First-principles data

Task: estimate the SevenNet-l3i5 (machine-learned potential) result for CoCu (No. 187).
Answer: C44 53.65 GPa

Task: estimate the PBEsol result for Vac(C)^{×} (next to 3 Hf and 3 Ta) in Hf2Ta3C5 (No. 12) (periodic cell with 30 atoms).
Answer: density of states within about 0.4 eV of the Fermi energy 0.272 states/eV per atom